Simulation summary

crystal & symmetry & case & functional & E_surf [J m⁻²] \\
\hline
tetragonal Sc2Sr3O6 & I4/mmm & (001) surface plane, terminated by O over Sr & DFT (r2SCAN) & 0.88 \\
orthorhombic KNOF2 & Pnma & (100) surface plane, terminated by 2 F over K & DFT (r2SCAN) & 0.28 \\
ZrS2 & R-3m & (0001) surface, ending in S over Zr, S and S & r2SCAN+rVV10 & 0.14 \\
hexagonal Ga2CoHf6 & P-62m & (10-10) surface plane, terminated by Hf over Ga & DFT (r2SCAN) & 1.95 \\
orthorhombic ZrSe5 & Cmcm & (021) surface plane, terminated by a half-occupied layer of Se over Se & r2SCAN+rVV10 & 0.30 \\
changchengite (IrBiS) & - & (210) surface plane, terminated by Ir over Bi2S2 & DFT (r2SCAN) & 1.00 \\
tetragonal CaZrAs2O8 & I-4m2 & (332) surface plane, terminated by O over O and 2 O & DFT (r2SCAN) & 1.55 \\
cubic Bi4Ba3O12 & Im-3m & (110) surface plane, terminated by a half-occupied layer of Ba2Bi2 over O & DFT (r2SCAN) & 1.18 \\
Sc2AuGa2 & P4/mbm & (110) surface, ending in half a plane of Au over Sc & DFT (r2SCAN) & 1.69 \\
tetragonal BiLaOSe2 & P4/nmm & (001) surface plane, terminated by Se over Bi & r2SCAN+rVV10 & 0.28 \\
orthorhombic Hg2AgBS4 & Pmn21 & (110) surface plane, terminated by Ag over S & DFT (r2SCAN) & 0.21 \\
L21 AlTiZr2 & - & (111) surface plane, terminated by a half-occupied layer of Al over Zr & DFT (r2SCAN) & 1.93 \\
rock-salt yttrium monotelluride & - & (100) surface plane, terminated by YTe over YTe & r2SCAN+rVV10 & 0.46 \\
cubic Mo2ZnO4 & Fd-3m & (111) surface plane, terminated by a half-occupied layer of Mo over Zn & r2SCAN+U & 1.64 \\
hexagonal Os2Mg4LiH13 & P63/mmc & (0001) surface plane, terminated by MgH3 over Os & DFT (r2SCAN) & 0.52 \\
Mn2FeGe3 & Cmmm & (001) surface, ending in half a plane of Ge over Mn2FeGe & DFT (r2SCAN) & 1.53 \\
monoclinic MgCuLaSe3 & P21/m & (100) surface plane, terminated by Se over Mg & DFT (r2SCAN) & 0.48 \\
orthorhombic strontium dioxide (SrO2) & Pnma & (100) surface plane, terminated by SrO2 over SrO2 & DFT (r2SCAN) & 0.66 \\
orthorhombic SnHgCu2Se4 & Pmn21 & (100) surface plane, terminated by a half-occupied layer of Cu2Se2 over HgSnSe2, Cu2Se2 and HgSnSe2 & r2SCAN+rVV10 & 0.58 \\
orthorhombic In3Mg5 & Fmmm & (110) surface plane, terminated by In3Mg5 over In3Mg5 & DFT (r2SCAN) & 0.54 \\
rhombohedral NdNaS2 & R-3m & (10-14) surface plane, terminated by NdNaS2 over NdNaS2 & DFT (r2SCAN) & 0.48 \\
monoclinic MnRbP2O7 & P21/c & (100) surface plane, terminated by O over PO and 2 O & r2SCAN+U & 0.76 \\
cubic Sn3Eu & Pm-3m & (100) surface plane, terminated by a half-occupied layer of EuSn over 2 Sn & DFT (r2SCAN) & 0.79 \\
wurtzite aluminium antimonide & - & (21-30) surface plane, terminated by AlSb over AlSb & r2SCAN+rVV10 & 0.70 \\
orthorhombic Mo2W & Fmmm & (111) surface plane, terminated by Mo over W & DFT (r2SCAN) & 3.40 \\
monoclinic CrMnY2O6 & P21/c & (010) surface plane, terminated by 2 O over Y, pattern: 1 of 2 that end so & r2SCAN+U & 1.40 \\
orthorhombic Pd6ZrMg5 & Immm & (100) surface plane, terminated by Pd6ZrMg5 over Pd6ZrMg5 & DFT (r2SCAN) & 1.22 \\
BaOs2P2 & I4/mmm & (103) surface, ending in Os over P & DFT (r2SCAN) & 1.37 \\
orthorhombic arsenic(V) sulfide (As2S5) & Fdd2 & (100) surface plane, terminated by AsS over S & r2SCAN+rVV10 & 0.32 \\
Hf2Ti2N3 & C2/m & (100) surface, ending in half a plane of N over Hf & DFT (r2SCAN) & 2.80 \\
trigonal ytterbium oxide selenide (Yb2O2Se) & P-3m1 & (0001) surface plane, terminated by O over Yb & DFT (r2SCAN) & 1.11 \\
trigonal Zn2Cu2Mg3P4 & P-3m1 & (10-11) surface plane, terminated by Mg over Cu, P and P & DFT (r2SCAN) & 0.97 \\